First-principles data

At the PBEsol level, a neutral vacancy on the W sublattice (next to 6 Se) in W₃Se₂Te₄ (space group P-6m2, No. 187) (supercell of 36 atoms) (remark: doubtful) shows a net spin moment of the cell of 0.347 μB and a largest spin moment on one atom of 0.062 μB.
According to LDA, the (100) surface of BaAu2InSn (space group I-4m2) (4.6 Å film) has a work function of 3.86 eV.
At the HSE06 level, Mo replacing Re (7-fold site) in rhenium triiodide (space group P2₁/m, No. 11) (site fraction 1/6) (remark: doubtful) shows a calculated widest gap near the Fermi level of 0.794 eV.
According to r2SCAN, ScRu₄Sn₃ (100) (space group I4/mmm, No. 139) (11.2 Å thin film) has a mean distance to the nearest neighbour of 2.689 Å, a distance between the film's outermost nuclei of 9.435 Å and a shortest distance between two atoms of 2.599 Å.
According to PBEsol+D3, SrInAlGe₂ (11-20) (space group P3m1, No. 156) (8.7 Å thin film) (remark: doubtful: the gap is so narrow that the bands may be crossed or inverted) has a calculated band gap of 0.10 eV.
At the rVV10 level, TaMoSe4 (space group Pm) shows a lowest optical phonon at the zone centre (negative if imaginary) of 64.37 cm⁻¹.
According to PET-MAD-S 1.6 (machine-learned potential), the (001) surface of Au8In2Ge (space group Immm) (5.9 Å film) has a surface energy of 0.88 J/m2.
At the r2SCAN+SOC level, W replacing Mo in Mo₂GaC MAX phase (space group P6₃/mmc, No. 194) (site fraction 1/16) shows a substitution energy of 0.45 eV.